First-principles data

LiPdAg3 intermetallic (space group #15) by r2SCAN+rVV10 -> mass density 9.17 g/cm3, formation energy ΔEcp relative to the most competing phases 14 meV per atom, cohesive energy per atom 3.26 eV per atom, density of states at the Fermi energy 0.26 per eV per atom
forsterite (Mg2SiO4) (space group Pnma) by r2SCAN for the defects, against the other code's G0W0 band edges -> p-type doping limit above the G0W0 VBM 1.97 eV, n-type dopability limit EC − EF (EC from one-shot GW) 1.17 eV